Task: estimate the G0W0 with spin-orbit coupling result for rhombohedral tungstic oxide (R-3c).
Answer: calculated E_g 1.8 eV
In the lab, WO3 (P21/c) shows a band gap of 2.8 eV (n-type).

Task: estimate the DFT (r2SCAN) result for NiTaVO6 (C2/m).
Answer: volumetric mass density 6.66 g cm⁻³, energy above the convex hull of competing phases 47 meV/atom and cohesive energy E_c 6.26 eV per atom

Q: What does r2SCAN+D4 give for triclinic ordered Ga0.75Al0.25Te0.25Se0.75 (P1)?
A: The magnetic moment is 0.0 μB/atom.

Q: What does G₀W₀@r2SCAN (with r2SCAN's spin-orbit coupling added) give for monoclinic Cd1 Na4 P2 (C2)?
A: The calculated smallest direct gap from G0W0 with spin-orbit coupling is 1.48 eV and the calculated minimum direct gap minus fundamental gap from G0W0 with spin-orbit coupling is 0.00 eV.

Q: What does optB86b-vdW give for trigonal Ag1 Te2 (P-3m1)?
A: The volumetric mass density is 7.59 g cm⁻³, the energy above the convex hull of competing phases is 24 meV/atom and the DOS at the Fermi level is 0.50 per eV per atom.

Q: What does DFT (r2SCAN) give for Ra3GaN3 (P63/m)?
A: The magnetic moment is 0.0 μB/atom.

Task: estimate the DFT (r2SCAN) result for SrSn2 (P-3m1).
Answer: volumetric mass density 5.43 g cm⁻³, energy above the convex hull of competing phases 12 meV/atom, cohesive energy E_c 3.36 eV per atom and DOS at the Fermi level 0.09 per eV per atom

Task: estimate the r2SCAN+rVV10 result for hexagonal ordered MoTe1.5Se0.5 (P6_3/mmc).
Answer: ΔH_f -0.4 eV per atom